Calculated properties

In-Zn-O in the amorphous phase (In:Zn at. ratio 1:3), Zn atom (bonded to 4 O at 1.89 to 2.07 Å), non-defective cell, melt-quench realization 5 by r2SCAN with semicore states (remark: such values missed their lab check; a learned potential made the glass; the sign means little, as η is near 1) → ⁶⁷Zn quadrupolar coupling constant C_Q 19.1 MHz